formula, space group, method, modulus of rigidity (G) [GPa], Young's modulus (Y) [GPa]
ordered Rb0.75K0.25BaTiNbO6, #8, r²SCAN, 46, 120
Mg2ZrAlB8, #10, r²SCAN, 130, 312
KBaBi, P63/mmc, r2SCAN+rVV10, 14, 35
ordered BeGe0.5Si0.5N2, #31, r²SCAN, 174, 415
Rb2Cu2TiSe4, #132, r2SCAN+rVV10, 21, 52
Y2Mo4O15, #14, r²SCAN, 28, 71
Sr6Ni5O15, #150, r2SCAN+U, 54, 141
Gd2RhIrB4, #11, r2SCAN+rVV10, 106, 267
NaLiYScSeS3, #160, r²SCAN, 33, 82
MgCo2(AsO4)2, C2/m, r2SCAN+U, 69, 179
LaBS3, Pna21, r²SCAN, 24, 63
ordered WSe0.5S1.5, #187, r2SCAN+D4, 40, 97
HfNb4N, #129, r²SCAN, 39, 110
Li5Zn2Ni3In5O15, #44, r²SCAN, 75, 190
BiSb2Te, #160, r2SCAN+rVV10, 11, 31
LiCo(PO4)F, P-1, r2SCAN+U, 53, 133
LiYMgMoN4, Pc, r²SCAN, 30.4, 81.8
Sc3C4, #124, r²SCAN, 94, 231
AgO, #223, r²SCAN, 9, 27
CsIn2Sb2, #71, r2SCAN+rVV10, 8, 21.3
Co3RuB5, #141, r²SCAN, 121, 323
Cs2Se2S, #26, r²SCAN, 7, 17
half-Heusler MnAuSn, -, r²SCAN, 29, 78
Pd2HfS6, #156, r2SCAN+rVV10, 24, 62